Simulation summary

| formula | space group | system | experiment | method | remark | calculated band gap [eV] |
|---|---|---|---|---|---|---|
| Cd2Mg3S3Se2 | Imm2 | biaxially strained by -1.6% in the (010) plane | - | DFT (PBEsol) | - | 1.7 |
| zinc monosulfide (ZnS) | P63mc | +0.75% [1-100] uniaxial strain | unstrained ZnS (phase not stated): band gap 3.54 eV (bulk) | hybrid DFT (HSE06) | - | 3.4 |
| Na2SeO4 | Cmcm | +1.5% uniaxial strain along [010] | - | GLLB-SC | - | 6.9 |
| GeMnRhTi | F-43m | - | - | MS2 | - | 0.6 |
| Ge2HfPt4Si2Zr2 | Immm | - | - | hybrid DFT (HSE06) | - | 0.0 |
| AgGa2PSe2 | I-4m2 | - | - | hybrid DFT (HSE06) | - | 1.3 |
| Cl5La2Na2Sb | I4/mmm | at 1 GPa | - | HSE06+D3(BJ) | - | 0.3 |
| CoCu4Hf | F-43m | - | - | hybrid DFT (HSE06) | - | 0.0 |
| Co3Ga4Pt | R3 | spin-restricted | - | DFT (r2SCAN) | - | 0.0 |
| BGeLiS4 | C2 | - | - | r2SCANh | - | 2.2 |
| C2TcU | Pnma | shear strain of +4.5% between the [001] and [100] directions | - | HSE12 | - | 0.0 |
| AuCuPd2Sn2 | P3m1 | -0.5% [1-100] uniaxial strain | - | HSE12 | - | 0.0 |
| CsCaI3 | Cmcm | - | - | GW (G0W0@r2SCAN) | - | 6.1 |
| 2H-niobium(IV) sulfide | - | - | band gap 0 eV (2H, a metal, no gap) | rMS-RPBEl | - | 0.0 |
| Cd3Se3TeZn | R3m | - | - | PBE0-1/3 | - | 2.6 |
| Bi2SbS | R-3m | - | - | hybrid DFT (HSE06) | - | 0.0 |
| CaI4In2 | C2/m | - | - | HSEsol | - | 2.9 |
| Au3Co2Cu5Fe2 | Cm | fixed Fe2Co2Ni5Au3 cell | - | hybrid DFT (HSE06) | - | 0.0 |
| C4CoN4Se4Zn | I-4 | - | - | hybrid DFT (HSE06) | - | 3.4 |
| AlTiV | I4mm | fixed CoVAl cell | - | DFT (PBEsol) | - | 0.0 |
| HoNaO2 | R-3m | - | - | rVV10+U | - | 0.0 |
| AsBa2BiLi2 | Amm2 | - | - | TPSS | - | 0.6 |
| rocksalt yttrium(III) nitride | - | biaxially strained by -1.5% in the (111) plane | unstrained YN (Fm-3m): band gap 1.5 eV | hybrid DFT (HSE06) | - | 1.0 |
| θ-Al2O3 | C2/m | +3.38% shear strain between [100] and [010] | unstrained Al2O3 (θ, C2/m): band gap 7.4 eV | mBEEF | - | 5.8 |
| C3N6Y2 | C2/m | +1% [010] uniaxial strain | - | TM | - | 2.4 |
| Ag2AuPt | R-3m | -1.2% [0001] uniaxial strain | - | BEEF-vdW | - | 0.0 |
| Au2Cd2La | I4/mmm | fixed LaAu2Zn2 cell | - | hybrid DFT (HSE06) | - | 0.0 |
| As4TiZr3 | P3m1 | at 5 GPa | - | DFT (PBEsol) | - | 0.0 |
| Ga2NZn | Cmcm | - | - | DFT (PBEsol) | - | 0.0 |
| As4BeHgSi2 | I-4 | - | - | mTASK | - | 1.9 |
| As4BeMgPbSn | C2 | chemically ordered, C2 | - | SCAN0 | - | 1.2 |
| CoInRuZr | F-43m | - | - | HISS | doubtful | 0.4 |